First-principles data

crystal	case	theory	remark	initial-state chemical shift of the Ga 1s binding energy from its mean in the defect-free film [eV]	defect-induced initial-state shift in the Ga 1s binding energy of the same atom [eV]
amorphous In-Ga oxide (In:Ga = 1:5)	Ga atom (bonded to 4 O; 3.39 Å from the defect) at an O vacancy holding one H (charge +1; as H on metal; the missing O was bonded to 1 In and 2 Ga; nearest metals Ga at 1.8 Å, In at 2.3 Å, Ga at 3.0 Å, Ga at 3.6 Å and Ga at 3.7 Å)	r2SCAN	not checked against measurements; a learned potential made the glass; includes a lasting rearrangement of the glass; without the cell's charged background, about 0.2 eV higher per unit of positive charge; with the core hole its sign may differ	0.12	-0.02
a-InGaZnO₄ model prepared by cooling at 3 K/ps	Ga atom (bonded to 4 O; to 5 O without the defect; 2.46 Å from the defect) at an O vacancy holding one H (charge -1; as H on metal; the missing O was bonded to 2 Ga and 2 Zn; nearest metals Ga at 1.6 Å, Zn at 1.7 Å, Zn at 2.0 Å, Ga at 2.5 Å and Zn at 3.4 Å)	r2SCAN	not checked against measurements; a learned potential made the glass; it may ionize in a larger cell; metals trap two of the electrons, and in HSE06 such forms are almost never as stable as charge +1; without the cell's charged background, about 0.2 eV higher per unit of positive charge; with the core hole its sign may differ	0.16	0.23